With PET-MAD-S 1.6 (machine-learned potential), we obtain for 6H-SiC in P63mc (started as P63mc (form 2)) a ΔE relative to P63mc (form 1) of -1.04 meV/atom. With GGA-PBE, we obtain for ZrC in R3m (remark: doubtful: it includes the strain energy of another functional's geometry) a ΔE relative to P63mc (form 1) of 16.90 meV/atom. Calculations on 4H-ZnS in P63mc, #186 (initial space group P63mc, form 2) with GGA-PBE (remark: doubtful: the k-mesh, or the interpolation on it, may be too coarse) yield a ΔE relative to P63mc (form 1) of 0.53 meV/atom. Calculations on HgS in P63mc, #186 (initial space group P63mc, form 2) with WC (remark: doubtful: it includes the strain energy of another functional's geometry) yield a ΔE relative to P63mc (form 1) of 0.18 meV/atom.